DFT results

When Rb3YF6 in Ia-3 is calculated with r²SCAN+rVV10, the calculated bandgap energy is 6.35 eV. We ran r²SCAN+rVV10 on Sr2YS3 in P63/mmc and found that its K0 is 67 GPa. When ZnGa2AlGeN5 in P1 is calculated with DFT-r2SCAN, the K0 is 194 GPa. We ran DFT-r2SCAN on Na3CuTe2 in Ibam and found that its calculated minimum direct energy gap is 1.43 eV. When reedmergnerite (NaSi3BO8) is calculated with r²SCAN+rVV10, the heat of formation is -2.89 eV/atom. We ran DFT-r2SCAN on Mn6In2O9 in P-31m and found that its average volume per atom is 11.7 Å^3/atom. We ran r²SCAN0 on Ba26YPO26 in Fm-3m and found that its average volume per atom is 21.1 Å^3/atom. When Mg7Hg6ReTe14 in R3 is calculated with DFT-HSE06, the calculated bandgap energy is 0.62 eV. We ran DFT-r2SCAN on PdBi3 in P-3m1 and found that its net magnetization is 0.00 Bohr magnetons per atom. When Fe35Ga2Al7Si26 in R-3 is calculated with DFT-r2SCAN, the mass per unit volume is 6.85 g/cm^3, the formation energy ΔEcp relative to the most competing phases is 24 meV atom⁻¹, the cohesive energy is 4.77 eV/atom and the density of states at the Fermi level is 0.25 per eV per atom. We ran r²SCAN+rVV10 on Sr3TeSe2 in Immm and found that its shear modulus G is 28 GPa and its Young modulus is 68 GPa. When TaMoC in P-3m1 is calculated with DFT-PBEsol, the mass per unit volume is 12.39 g/cm^3, the formation energy ΔEcp relative to the most competing phases is 54 meV atom⁻¹ and the density of states at the Fermi level is 0.39 per eV per atom. We ran DFT-r2SCAN on the (010) surface of Er6IrI10 in P-1 (remark: on (010), next to Er) and found that its r2SCAN activation energy for dissociation of adsorbed H2 is 0.93 eV, its DFT-r2SCAN reaction barrier for H2 dissociation starting from the free molecule and clean surface is 0.79 eV and its energy of the H2 dissociation transition state with the r2SCAN functional is 0.79 eV. When orthorhombic CsPbBr3 is calculated with r²SCAN+rVV10, the calculated bandgap energy is 2.33 eV. We ran RPBE on the (10-11) surface of Hf2Ti in P-6m2 (slab: large) and found that its E_ads(Cl) from RPBE is -2.40 eV, its ΔE_OH* (RPBE) is -2.08 eV and its RPBE adsorption energy of Cl relative to that of OH is -0.32 eV. We ran DFT-r2SCAN on Zn2SnS4 in I-4 and found that its average volume per atom is 22.4 Å^3/atom.